First-principles data

According to r2SCAN+U, CaFeO3 in R-3c has an E_f of -2.22 eV atom⁻¹. According to r2SCAN+rVV10, KGaCl3 in P21/c has an E_f of -1.74 eV atom⁻¹. According to r²SCAN, NiPdSi2Y in I-4m2 has an E_f of -0.89 eV atom⁻¹. According to r²SCAN, Au2InMn in P2/m has an E_f of -0.25 eV atom⁻¹. According to r²SCAN, Sc3Ti4 in P63/m has an E_f of 0.08 eV atom⁻¹. According to r²SCAN, Ir2TaTi5 in P-4m2 has an E_f of -0.61 eV atom⁻¹. At the r²SCAN level, Cu3Ga2Ni4 in P-3m1 shows an E_f of -0.19 eV atom⁻¹. At the r²SCAN level, BaAuZn in P-6m2 shows an E_f of -0.59 eV atom⁻¹. At the r2SCAN+rVV10 level, NiS6Br2 in P-1 shows an E_f of -0.13 eV atom⁻¹. According to r²SCAN, BiGaPd2Ti2 in I-42d has an E_f of -0.50 eV atom⁻¹. According to r²SCAN, PtSi2V2 in P4/mbm has an E_f of -0.64 eV atom⁻¹. At the r2SCAN+rVV10 level, K2Ac2US6 in C2/m shows an E_f of -2.04 eV atom⁻¹. At the r2SCAN+rVV10 level, AsCs2PSr2 in P4mm shows an E_f of -0.98 eV atom⁻¹. At the r²SCAN level, AgAs2 in P21/c shows an E_f of 0.03 eV atom⁻¹. According to r2SCAN+rVV10, MgS in Pm-3n has an E_f of -1.53 eV atom⁻¹. In experiments on MgS (Fm-3m), the formation enthalpy is -346 kJ/mol (298.15 K). According to r²SCAN, V4CAs2N in P-3m1 has an E_f of -0.73 eV atom⁻¹. At the r²SCAN level, InNaO6Se2 in Pnma shows an E_f of -1.35 eV atom⁻¹. At the r²SCAN level, Cu6Ga6Sr in Immm shows an E_f of -0.21 eV atom⁻¹. According to r²SCAN, IrRu2Zr3 in P4/mmm has an E_f of -0.77 eV atom⁻¹. According to r²SCAN, CmBS3 in Pna21 has an E_f of -1.38 eV atom⁻¹. At the r²SCAN level, Ge2O6Rb2Zn in C2221 shows an E_f of -1.90 eV atom⁻¹. According to r2SCAN+U, F8Na2PuTh in I-4m2 has an E_f of -3.79 eV atom⁻¹. At the r2SCAN+U level, Ba2Cs2O6Pu in C2/m shows an E_f of -2.57 eV atom⁻¹. According to r2SCAN+rVV10, Br8Na2Sn3 in C2/m has an E_f of -1.08 eV atom⁻¹.